Simulation summary

tetragonal HfTa2Si2 (space group P4/mbm, #127); MACE-MPA-0 (machine-learned potential); formation energy per atom -0.62 eV per atom
monoclinic Hf2Zr3SSe9 (space group Cm, #8); rev-vdW-DF2; excess enthalpy over a mechanical mixture of Cm Hf5SSe9 and Cm Zr5SSe9 -0.074 meV/atom
hexagonal PbRuO3 (space group P63mc, #186); LAK (remark: doubtful: it includes the strain energy of another functional's geometry); formation energy per atom -1.26 eV per atom
rhombohedral MgZnPbMnO6 (space group R3, #146); DD-RSH-CAM; net magnetic moment μ 0.30 μ_B/atom
TiMoC (space group R3m), Ta substituting for Mo (site 2 of 2), 1 in 8; AM05 (remark: doubtful: it includes the strain energy of another functional's geometry); substitution energy -0.27 eV
orthorhombic In2VO5 (space group Cmcm, #63), (001) surface, 5.1-Å-thick slab; r2SCAN+D3(BJ)-ATM; surface energy σ 1.41 J m-2
monoclinic Cd5SSe4 (space group Cm, #8); DFT (r2SCAN); m_e* 0.10 m0
tetragonal NaBeP (space group P4/nmm, #129), (101) surface, 13.0-Å-thick slab; hybrid DFT (HSE06); calculated direct gap E_g,dir 1.230 eV
hexagonal Ba2TlPCl2 (space group P-6m2, #187); DFT (r2SCAN) (remark: doubtful); hole effective mass (harmonic mean over directions) 4.430 m0
rhombohedral Hf3ZrS8 (space group R-3m, #166), freestanding sheet, 2 layers thick; HSE06+D3; calculated bandgap 1.94 eV
tetragonal BaRuAs (space group P4/nmm, #129); PET-OMat-S (machine-learned potential); elastic constant C11 95.68 GPa; elastic constant C12 16.02 GPa; elastic constant C13 -0.18 GPa; elastic constant C33 -0.25 GPa; elastic constant C44 -0.01 GPa
tetragonal LaScPd2 (space group P4/mmm, #123); DFT (PBEsol); mean atomic volume 20.3 Å3/atom
trigonal Ti2W5C3N4 (space group P3m1, #156); DFT (PBEsol); elastic constant C33 790.7 GPa; elastic constant C44 195.4 GPa; ν (Hill average) 0.240
Cd2HgTe3, slab cut parallel to the (100) plane, film thickness ca. 14 Å, Miller–Bravais indices {11-20} in the underlying hexagonal lattice; HISS; VBM depth below vacuum 5.83 eV
tetragonal La5Se4S (space group I4/mmm, #139), (100) surface, 4.2-Å-thick slab; DFT (r2SCAN); mean nearest-neighbour distance 2.882 Å; slab thickness between the outermost nuclei 2.634 Å; shortest interatomic distance 2.772 Å
RbLiRuF6 (space group P312), (11-20) surface, 10.6 Å film; hybrid DFT (HSE06); VBM depth below vacuum 7.37 eV